First-principles data

Task: estimate the r2SCAN+U+rVV10 result for tetragonal Tl3CoBr5 (I4/mcm).
Answer: volume 30.8 Å3/atom

Q: What does r2SCAN meta-GGA give for MoPd5Au4 (P4/mmm)?
A: The volume is 15.9 Å3/atom.

Task: estimate the r2SCAN meta-GGA result for tetragonal Fe4PdPt15 (P4/mmm).
Answer: volume 14.8 Å3/atom

Task: estimate the r2SCAN meta-GGA result for BaAg2Al4 (Cmmm).
Answer: volume 21.5 Å3/atom